Within PBEsol, Zr₂ScMg in P4mm is found to have a volume of 22.4 Å³/atom.
Within HSEsol, Zn₆TaTi₂ (101̄0) in P6/mmm (film thickness 6.3 Å) (remark: doubtful: it includes the strain energy of another functional's geometry) is found to have a surface energy of 1.89 J/m2.
Within WC, B2 nickel monoaluminide is found to have a density of states within about 0.4 eV of the Fermi level of 0.427 states/eV per atom.
Within rMS-RPBEl, a film, in (111) orientation, of Mn₃Sb (~9 Å thick) is found to have a density of states within about 0.2 eV of the Fermi level of 0.695 states/eV per atom, a spin polarisation near the Fermi level of -8.71 % and a largest spin moment on one atom of 2.980 μB.
Within r2SCAN, Ti₃Si₂ in P4/mbm is found to have a lattice constant a of 6.673 Å and a lattice constant c of 3.397 Å.
Within r2SCAN, Pt₂IrNb₃ (110) in P4/mmm (film thickness 4.0 Å) is found to have a mean distance to the nearest neighbour of 2.659 Å, a distance between the film's outermost nuclei of 1.932 Å and a shortest distance between two atoms of 2.639 Å.
Pt₂Ca in P6₃/mmc was studied in r2SCAN, where its density of states within about 0.4 eV of the Fermi level equals 0.505 states/eV per atom.
Within MS-B86bl, CdC₄N₂H₄Cl₂ (100) in C2/m (film thickness 5.8 Å) is found to have an ionization energy of 6.28 eV.
Within PET-OMat-S (machine-learned potential), Pd substituting for Pb in beta-PbO in Pbcm (1 in 16) (remark: doubtful: it includes the strain energy of another functional's geometry) is found to have a substitution energy of 2.19 eV.
Within PBEsol, Sc₂TeSe (101̄0) in R3̄m (film thickness 11.4 Å) is found to have a density of states within about 0.2 eV of the Fermi level of 0.740 states/eV per atom.
Iron on the copper site (FeCu) (site 2 of 2) in Cu₂Y₂Te in P6̄m2 (1 out of 12) was studied in PBEsol+DMFT, where its largest lasting moment of a d shell in the paramagnet equals 1.163 μB and its largest instantaneous moment of a d shell equals 2.055 μB.
Within r2SCAN, a neutral Pd vacancy (site 4 of 5) in ScVPd14 in P4/mmm (32-atom cell, from the pure elements) is found to have a defect formation energy of 1.42 eV.
Bi₂Na₅Cs in P3m1 was studied in TASK, where its mean electron mass equals 0.18 m_e.
Within r²SCAN+SOC, Zr₃Se₄ (001) in C2/m (film thickness 11.8 Å) is found to have a work function of 4.70 eV.
The (11-20) surface of Nb2V2CN3 in P3m1 (5.8 Å film) was studied in r2SCAN, where its work function equals 3.83 eV.
Within M05, neutral indium on the gallium site (InGa) (site 2 of 3) in Ga₅InP₆ in P2 (periodic cell with 24 atoms) is found to have a calculated widest gap near the Fermi level of 2.927 eV and a calculated gap between filled and empty levels of 2.927 eV.
The (100) surface of GdPd2Si in Pnma (7.3 Å film) was studied in r2SCAN, where its density of states within about 0.2 eV of the Fermi level equals 0.557 states/eV per atom, its spin polarisation near the Fermi level equals 6.12 % and its largest spin moment on one atom equals 7.163 μB.
Within PBEsol, NbHf₄C₅ in I4/m is found to have a lowest optical phonon at the zone centre (negative if imaginary) of 161.6 cm⁻¹.
Within r²SCAN+D3(BJ), nitrogen on the sulfur site (NS) (site 1 of 2) in CuYS₂ in P2₁2₁2₁ (1 out of 16) (remark: doubtful: the moment doesn't fit the electron count, so bands are partly filled on this k-mesh) is found to have a net spin moment of the cell of 0.744 μB and a largest spin moment on one atom of 0.129 μB.
A neutral vacant germanium site (VGe) (site 3 of 4) in Sn₅Ge₄Si₇ in Pm (relative to the pure elements, supercell of 32 atoms) was studied in PET-OMAD-S (machine-learned potential), where its defect formation energy equals 0.46 eV.
Neutral silicon on the manganese site (SiMn) in Mn₄YLaSi₄ in P4/mmm (periodic cell with 30 atoms) was studied in r2SCAN, where its mean outward shift of the defect site's first shell of neighbours equals 0.084 Å and its largest shift of a host atom equals 0.098 Å.
Within r²SCAN+rVV10, SrSbO₂Cl (010) in P2₁/m (film thickness 6.2 Å) is found to have a surface energy of 0.60 J/m2.
Within HSE06, phosphorus on the tin site (PSn) in cubic tin dioxide in Pa3̄ (1 out of 8) is found to have a substitution energy of 2.40 eV.
Within r2SCAN, IrRuSrSi₂ in I4̄m2 is found to have a density of states within about 0.2 eV of the Fermi level of 0.419 states/eV per atom.